Computed values

Within DFT (PBE), MoAl2 (I4_1/amd) (under 2 GPa) is found to have a calculated E_gap of 0.00 eV. As measured, MoAl2 (phase not stated) at ambient pressure has a band gap of 0 eV (metallic, no gap).